Calculated properties

BiP3 (space group R3) / DFT (r2SCAN) / average volume per atom: 24 Å^3/atom
Pt₃CuAl₂ (space group P4/mmm) / DFT (r2SCAN) / average volume per atom: 14 Å^3/atom